DFT results

r2SCAN gives a Si vacancy with added 2 H near the interface of pseudomorphic Si0.75Ge0.25 on Si(001) (within Si₀.₇₅Ge₀.₂₅, 3.4 Å from interface no. 1) (remark: one site in one model; this method missed its lab check) a Si-H bond length, charge state 0 of 1.478 Å, a ν̃_harm(Si-H), charge state 0 of 2222 1/cm, an anharmonic Si–H stretch-mode frequency at charge state 0 of 2139 1/cm, a Si-D stretch frequency in the harmonic approximation, charge state 0 of 1598 1/cm and a Si-D stretch frequency including anharmonicity, defect charge 0 of 1556 1/cm.